Computed values

formula & symmetry & case & method & strain energy E$_{s}$ [meV per atom] & σ$_{uniaxial}$ (tensile > 0) [GPa] \\
\hline
HfZrCu2Ga2 & P-6m2 & +1% uniaxial strain along [0001] & MACE-MPA-0 (machine-learned potential) & 0.502 & 0.985 \\